At the DFT (r2SCAN) level, the neutral point defect V_{Ge} (site 2 of 2) in CGeSi2 in R3m, no. 160 (calculated in a cell of 32 atoms) (remark: doubtful: the average over energy may be far from the value at the Fermi level itself, and can even change the other way) shows a D(E) averaged from about 0.4 eV below to about 0.4 eV above EF of 0.146 states/eV per atom.
At the HSE06@PBE level, ordered Mg0.5Zn0.5Si0.5Ge0.5O3 in R3, no. 146 shows a calculated band gap Eg of 5.2 eV.
According to DFT (r2SCAN), C5GeSi6 in Pmm2, no. 25 has a volume per atom of 12 Å³/atom.
According to DFT-PBE, the point defect Nb_{Ta} in HfSiTa in Fmmm, no. 69 (Nb doping level: 25%) has an a-axis length of 5.165 Å, a lattice parameter b of 8.819 Å, a c of 9.129 Å, an average of the 15 shortest interatomic distances from the doping site of 3.097 Å and a ΔV_atom/V_atom of 0.251 %.